| Compound | Space group | System | Functional | Remark | Result |
|---|---|---|---|---|---|
| LaIrCoO$_6$ | P312, No. 149 | - | r2SCAN meta-GGA | - | magnetic moment 0.33 μ_B/atom |
| chalcopyrite AgTlSe$_2$ | - | - | DFT (PBEsol) | - | E$_{form}$ -0.15 eV/atom |
| NiAlGe | F$\bar{4}$3m, No. 216 | - | optB88-vdW | - | calculated bandgap energy 0.00 eV |
| CaZrP$_2$O$_8$ | C2/m, No. 12 | - | r²SCAN+D3(BJ) | - | E$_{form}$ -3.06 eV/atom |
| SrZrSi2O7 | C2 | - | vdW-DF3-opt2 | - | calculated bandgap energy 4.71 eV |
| Sn3Ge8Pb | P3m1 | - | DFT-LDA | - | C$_{44}$ 30.61 GPa; Poisson's ratio (Voigt–Reuss–Hill average) 0.241; speed of sound (longitudinal, polycrystalline) 4.159 km s⁻¹; transverse elastic wave velocity in the polycrystal 2.429 km s⁻¹; θ$_D$ from the mean sound velocity 271.7 K |
| CaTiPd$_2$ | P4/mmm, No. 123 | in the unit cell of CaTiNi$_2$ | MS-PBEl | - | calculated bandgap energy 0.00 eV |
| AgCd$_2$GaTe$_4$ | Pmn2$_1$, No. 31 | - | r2SCAN meta-GGA | - | E$_{form}$ -0.45 eV/atom |
| Ti$_2$TaWN$_2$ | P4mm, No. 99 | - | DFT (PBEsol) | - | min. optical phonon freq. at Γ (imag. as negative) 77.63 cm⁻¹ |
| Cu$_3$Te$_2$ | R32, No. 155 | - | MS-B86bl | - | E$_{form}$ -0.02 eV/atom |
| RbNaAuBi | Ama2 | - | r²SCAN+D3(BJ)-ATM | doubtful | low-frequency dielectric constant 16.4 |
| Ga2AlSb3 | F222 | - | optB88-vdW | - | electronic DOS in a window of about ±0.4 eV centered on the Fermi energy 0.407 states/eV per atom |
| Mo$_2$RhNi | I4/mmm, No. 139 | - | DFT (PBEsol) | - | c-axis resistivity–mean free path product 9.121 10⁻¹⁶ Ω m²; Poisson's ratio (Voigt–Reuss–Hill average) 0.312; speed of sound (longitudinal, polycrystalline) 6.354 km s⁻¹; transverse elastic wave velocity in the polycrystal 3.321 km s⁻¹; θ$_D$ from the mean sound velocity 464.1 K |
| NaLiV$_2$S$_4$ | P$\bar{3}$m1, No. 164 | - | TPSS | - | calculated lowest direct bandgap 0.856 eV |
| TlBiCl$_6$ | P312, No. 149 | - | HSE06+D3 | - | calculated bandgap energy 3.02 eV |
| methane | I$\bar{4}$3m, No. 217 | at 1 gigapascals | HSE06+D3 | doubtful: two programs disagree under rVV10 | mean atomic volume 8.0 Å3/atom |
| CrN | P-6m2 | - | MS2 | - | electronic DOS in a window of about ±0.2 eV centered on the Fermi energy 0.736 states/eV per atom; average electron speed at the Fermi level 3.387 10⁵ m/s |
| CoSn | Cmcm, No. 63 | - | PBEsol+SOC | - | electronic DOS in a window of about ±0.4 eV centered on the Fermi energy 1.113 states/eV per atom |
| In$_3$GaSbAs$_3$ | R3m, No. 160 | - | MS1 | - | mean atomic volume 28.8 Å3/atom |
| Nb$_4$Ir$_4$Ga$_2$BiSb | I$\bar{4}$, No. 82 | - | HSE06 hybrid DFT | - | calculated bandgap energy 1.04 eV |
| W$_2$CGe | R3m, No. 160 | - | r²SCAN+SOC | - | E$_{form}$ 0.26 eV/atom |
| La2WN4 | Fddd | - | DSH | - | calculated bandgap energy 2.72 eV |
| HfTiSi$_4$ | C2/m, No. 12 | - | DFT-LDA | - | calculated bandgap energy 0.00 eV |
| Nd$_2$Ni$_2$GeSi | P$\bar{6}$m2, No. 187 | - | DFT (PBEsol) | - | degree of spin polarisation around E$_F$ 41.81 %; largest local magnetic moment (spin contribution) 3.140 μB |
| SrAuZn | Imma, No. 74 | - | r2SCAN meta-GGA | - | room-temperature resistivity 39.9 μΩ cm |
| Ir$_2$ZnAl | P4/mmm, No. 123 | - | HSE06 hybrid DFT | - | min. optical phonon freq. at Γ (imag. as negative) 115.0 cm⁻¹ |
| SrAgZn2Sn | Imm2 | - | DFT (PBEsol) | - | E$_{form}$ -0.29 eV/atom |
| MgAl$_2$Se$_4$ | I$\bar{4}$2m, No. 121 | - | r²SCAN+D4 | - | hole eff. mass (directional harmonic avg.) 1.006 mₑ; energy per atom referenced to the P$\bar{4}$2m structure 0.02 meV atom⁻¹ |
| bismuth selenobromide | P6$_3$mc, No. 186 | - | rVV10 | - | E$_{form}$ -0.69 eV/atom |
| Hf$_2$V$_2$CN$_2$ | Imm2, No. 44 | - | r2SCAN meta-GGA | - | density 10.08 g/cm3; average nearest-neighbor distance 2.080 angstrom; a-axis lattice constant 4.221 angstrom; b lattice parameter 4.464 angstrom; c-axis length 8.725 angstrom; avg. 1NN shell distance (V site) 2.131 angstrom |
| K2TlPO4 | Imm2 | - | DFT (PBEsol) | - | G$_{Hill}$ 15.84 GPa; Hill-averaged Young's modulus 41.07 GPa; Poisson's ratio (Voigt–Reuss–Hill average) 0.296; speed of sound (longitudinal, polycrystalline) 3.457 km s⁻¹; transverse elastic wave velocity in the polycrystal 1.861 km s⁻¹ |
| ZrIrNiSi$_2$ | I$\bar{4}$m2, No. 119 | in the unit cell of ZrCoNiSi$_2$ | HSE06 hybrid DFT | without LO-TO splitting | highest optical phonon frequency at Γ 634 cm⁻¹ |